First-principles data

Task: estimate the HSE06@PBE result for PbGe₃Te₄ (No. 8).
Answer: calculated energy band gap 0.93 eV

Q: What does DFT (PBEsol) give for v_Zn× (site 2 of 4) in magnesium cadmium zinc oxide (MgCdZn₄O₆) (No. 156) (36 atoms per supercell) (remark: doubtful: the moment doesn't fit the electron count, so bands are partly filled on this k-mesh)?
A: The total magnetic moment per cell is 1.546 Bohr magnetons and the maximum local spin moment is 0.216 Bohr magnetons.

Q: What does MACE-MPA-0 (machine-learned potential) give for Sn_Ir× (site 2 of 2) in iridium tin oxide (Ir₃SnO₈) (No. 10) (vs. pure elements, 24 atoms/cell)?
A: The ΔE_f is -2.28 eV.

Q: What does DFT (PBEsol) give for Y₄As₂S₃ (No. 187)?
A: The formation energy is -1.65 eV/atom.

Q: What does r2SCAN meta-GGA give for Se_I in a sheet of zinc iodide (ZnI₂) (1 in every 24 substituted)?
A: The substitution energy E_sub is 1.35 eV.

Task: estimate the PET-OMat-S (machine-learned potential) result for B_Si in Ge₃Si₃N₈ (No. 174) (1 in every 6 substituted).
Answer: substitution energy E_sub 2.54 eV

Q: What does DFT-LDA give for the (001) surface of SiGe (No. 51) (H-passivated thin film, t = 22.0 Å)?
A: The calculated energy band gap is 0.56 eV.
In the lab, Si0.5Ge0.5 (alloy, amorphous) shows an optical gap of 1.45 eV (film, hydrogenated a-Si,Ge:H, about 50 at.% Ge, glow discharge, Tauc plot).

Q: What does DFT (PBEsol) give for iron aluminum fluoride (FeAlF₅) (No. 71)?
A: The net spin moment is 0.57 μ_B/atom.